According to GGA-PBEsol, a Co atom occupying an Ag lattice site (Co_Ag) in Ag₃NO₃Se (space group #161) (on 1 of 12 sublattice sites) has an energy of substitution of 0.66 eV.
According to r²SCAN, Ta4HfB6 (space group P2/m) has an atomic volume of 10.9 Å^3/atom.
At the r2SCAN+D3(BJ) level, AtBr₂Cl (space group #36) (remark: doubtful: it relaxed to a cell whose proportions differ from the given one's by over 8%) shows a mean electronic dielectric constant ε∞ of 5.414 and a n∞ (orientational average) of 2.327.
According to mBEEF, a neutral H interstitial defect (Hᵢ) in GeSi₁₁ (space group #146) (48-atom supercell) (remark: doubtful: the moment doesn't fit the electron count, so bands are partly filled on this k-mesh) has a calculated largest energy gap near the Fermi level of 0.495 eV and a calculated HOMO-LUMO gap of 0.000 eV.